* cubic TaSrO3, biaxially strained by +3% in the (110) plane: PET-MAD-S 1.6 (machine-learned potential) E_strain 21.07 meV/atom, half-trace of the in-plane stress tensor (compression negative) 8.206 GPa
* cubic iron disilicide (space group Fm-3m), sheared by +3% between the [110] and [001] axes: r²SCAN nearest-neighbor distance averaged over all atoms 2.309 Å, d_min(Fe–first shell) 2.309 Å, longest Fe–neighbour distance in the first coordination sphere 2.318 Å
* tetragonal LuY4P5 (space group I4/m), biaxially strained by +2% in the (001) plane: r²SCAN density of states within about 0.2 eV of the Fermi energy 0.066 states/eV per atom, E_strain 11.88 meV/atom, half-trace of the in-plane stress tensor (compression negative) 4.117 GPa
* orthorhombic CoMoGe (space group Pnma), at 4 gigapascals: r²SCAN lattice constant a 6.077 Å, lattice constant b 3.682 Å, c-axis length 6.962 Å, density 9.699 g/cm^3, nearest-neighbor distance averaged over all atoms 2.381 Å, d_min(Mo–first shell) 2.555 Å
* WMoS3Se, sheet, +2% uniaxial strain in its plane, at right angles to a shortest lattice vector: mTASK (remark: doubtful) E_vac − E_CBM 4.09 eV
* Rb2CaMgAs2 (space group P-4m2): DFT-LDA (remark: doubtful) directionally averaged hole effective mass (harmonic mean) 1.045 m0
* trigonal Al4NP2Sb (space group P3m1), lattice parameters set to Ga4NP2Sb values: r²SCAN computed band gap Eg 0.00 eV
* Be2Ge2P3As (space group C2): GGA-PBEsol (remark: doubtful) static dielectric constant κ 12.5